With r2SCAN, we obtain for the (1 0 1) CoPrSb₂ surface (space group No. 129) (Sb termination above CoSb) a work function φ of 4.3 eV.

With r²SCAN with HSE06 band edges, we obtain for Hᵢ in Ga₄CdAs₄Se (space group No. 160) (under the most favorable growth conditions for the defect) an E_form (EF at midgap) of 1.68 eV.

With r²SCAN with HSE06 band edges, we obtain for Al_{Si} in PtSr₈Si₂O₁₄ (space group No. 5) (remark: further charges may be stable) a luminescence band width at 300 K for capture of an electron by the defect with charge 0 of 0.60 eV.

Calculations on the (1 0 1) V₃SrO₇ surface (space group No. 59) (O (out of VO) termination above 2 O, Sr, V (out of VO) and 2 O, from the bulk band edges) with r²SCAN+U yield an EA of 3.2 eV.

Calculations on Li_{Zn} in 6H-zinc sulfide (space group No. 186) (2a (0, 0, 0)) with DD-RSH-CAM (remark: further charges may be stable) yield a (+1/0) level relative to the valence band maximum of 0.59 eV, a (+1/0) level's depth below the conduction band minimum of 3.52 eV, a (0/-1) level relative to the valence band maximum of 0.65 eV and a (0/-1) level's depth below the conduction band minimum of 3.46 eV. In the lab, ZnS (phase not stated) shows a defect level above the valence band of 150 meV (for Li, acceptor).

Calculations on the (1 0 0) InCa₃P₃ surface (space group No. 62) (half a layer of P termination above Ca, Ca, P, Ca, InP, InP, Ca, P, Ca, Ca and 2 P, from the bulk band edges) with HSE06 yield an IP of 3.8 eV.

With r²SCAN+rVV10 with HSE06 band edges, we obtain for Ni_{Zn} in In₂ZnTeSe₃ (space group No. 1) (under the most favorable growth conditions for the defect) an E_form (EF at midgap) of 0.59 eV.

With r2SCAN, we obtain for C_{O}-Cuᵢ in monoclinic hafnium oxide (space group No. 14) (remark: the host may rearrange around C_O–Cu_i(-3); a level of C_O–Cu_i may be missing) an association energy (isolated defects minus complex) for C_{O}′′ + Cuᵢ′ ⇌ (C_{O}-Cuᵢ)′′′ of 0.60 eV.

Calculations on the (1 0 0) barium zinc tungstate surface (space group No. 225) (ZnWO₄ termination above O, from the bulk band edges) with r2SCAN yield an EA of 3.6 eV.

Calculations on Sn on Ga's site next to W on In's site in InGaZnO4 (space group P2/m) (an ordered alloy) with PBE0 (remark: Sn_Ga–W_In(+4) can rearrange into a lower defect; Sn_Ga–W_In(+4) may not be converged; Sn_Ga–W_In(+3) can rearrange into a lower defect) yield a (+4/+3) level relative to the valence band maximum of 2.20 eV.

Calculations on Hᵢ in barium arsenate (space group No. 166) (under the most favorable growth conditions for the defect) with r²SCAN with HSE06 band edges yield a formation energy at the VBM for charge state +1 of -2.42 eV, a formation energy at the VBM for charge state 0 of 2.31 eV and a formation energy at the VBM for charge state -1 of 6.12 eV.

Calculations on P_{Al} in AlSr₃P₃ (space group No. 64) (under the most favorable growth conditions for the defect) with r²SCAN+rVV10 with HSE06 band edges (remark: further charges may be stable) yield an E_form (EF at midgap) of 1.44 eV.